Simulation summary

Ge3SSe5 (space group P3m1) by rVV10 => density of states N(E) averaged over approximately EF ± 0.2 eV 0.342 states/eV per atom